Calculated properties

silicon carbide [P3m1], (11-20) facet, 9.3 Å film by HSE (remark: doubtful: the step to a band edge, which was taken from another method's bands, may not hold here) => WF 4.83 eV [measured: SiC (phase not stated): work function = 3.5 eV (effective Richardson value, thermionic emission)]
Pt2Si [Pnma], (010) surface, 7.3 Å film by SevenNet-l3i5 (machine-learned potential) => surface energy γ 1.32 J/m2
Na5ReO6 [C2/m] by GGA-PBEsol (remark: doubtful) => m_e* 1.53 m_e
CoCrSi2 [P2_1], (100) facet, 4.6 Å film by GGA-PBE => net magnetization 0.77 μ_B/atom